Crystal & Symmetry & Method & Result \\
\hline
Ta$_{3}$Te$_{2}$ & I4/mmm & PBEsol & Allen–Dynes log-average phonon frequency (SOC included) 12.4 meV; London penetration depth λ$_{L}$ in the clean limit, including SOC 60 nm; superconducting coherence length in the clean limit, including spin-orbit coupling 747 nm; λ⟨ω²⟩ with SOC 94 meV² \\
Ni$_{5}$Os$_{2}$ & C2/c & r2SCAN & crystal density 13.92 g/cc; energy above the lowest-energy combination of other phases 113 meV per atom; cohesive energy 5.53 eV per atom; electronic DOS g(E$_{F}$) 0.89 per eV per atom \\